Simulation summary

| Formula | Space group | Functional | Result |
|---|---|---|---|
| MgSc | P4/nmm | r2SCAN | interband contribution to ε<sub>2</sub> at 3 eV 13; interband contribution to ε<sub>2</sub> at 5 eV 4.7 |
| MgPd<sub>2</sub>Si<sub>2</sub> | Fmmm | r2SCAN | interband contribution to ε<sub>2</sub> at 3 eV 7.4; interband contribution to ε<sub>2</sub> at 5 eV 6.2 |
| Ga<sub>7</sub>GeSr<sub>2</sub> | P-4m2 | r2SCAN | interband contribution to ε<sub>2</sub> at 3 eV 22; interband contribution to ε<sub>2</sub> at 5 eV 5.6 |
| Au<sub>2</sub>CuGe | P4/mmm | r2SCAN | interband contribution to ε<sub>2</sub> at 0.5 eV 36; interband contribution to ε<sub>2</sub> at 0.75 eV 53; interband contribution to ε<sub>2</sub> at 1 eV 45; interband contribution to ε<sub>2</sub> at 1.25 eV 41; interband contribution to ε<sub>2</sub> at 1.5 eV 26; interband contribution to ε<sub>2</sub> at 2 eV 21 |
| AlGa<sub>2</sub>Zn | P4/mmm | r2SCAN | interband contribution to ε<sub>2</sub> at 0.5 eV 90; interband contribution to ε<sub>2</sub> at 0.75 eV 48; interband contribution to ε<sub>2</sub> at 1 eV 44; interband contribution to ε<sub>2</sub> at 1.25 eV 63; interband contribution to ε<sub>2</sub> at 1.5 eV 41; interband contribution to ε<sub>2</sub> at 2 eV 25 |
| LaSn<sub>2</sub>Zn<sub>2</sub> | Cmcm | r2SCAN | interband contribution to ε<sub>2</sub> at 0.5 eV 52; interband contribution to ε<sub>2</sub> at 0.75 eV 40; interband contribution to ε<sub>2</sub> at 1 eV 43; interband contribution to ε<sub>2</sub> at 1.25 eV 41; interband contribution to ε<sub>2</sub> at 1.5 eV 36; interband contribution to ε<sub>2</sub> at 2 eV 26 |
| Bi<sub>4</sub>PtRh<sub>3</sub> | P2/m | r2SCAN | interband contribution to ε<sub>2</sub> at 0.5 eV 54; interband contribution to ε<sub>2</sub> at 0.75 eV 43; interband contribution to ε<sub>2</sub> at 1 eV 44; interband contribution to ε<sub>2</sub> at 1.25 eV 33; interband contribution to ε<sub>2</sub> at 1.5 eV 22; interband contribution to ε<sub>2</sub> at 2 eV 14 |
| Cu<sub>2</sub>RhSr | Pmmn | r2SCAN | interband contribution to ε<sub>2</sub> at 3 eV 10; interband contribution to ε<sub>2</sub> at 5 eV 3.9 |